DFT results

Crystal & Space group & Functional & Result \\
\hline
BaInAl & C2/m & DFT (r2SCAN) & imaginary part of the interband dielectric function at 0.5 eV 24; imaginary part of the interband dielectric function at 0.75 eV 21; imaginary part of the interband dielectric function at 1 eV 24; imaginary part of the interband dielectric function at 1.25 eV 28; imaginary part of the interband dielectric function at 1.5 eV 31; imaginary part of the interband dielectric function at 2 eV 29 \\
monoclinic VSb$_2$ & C2/m & DFT (r2SCAN) & theoretical E$_g$^SOC 0.00 eV \\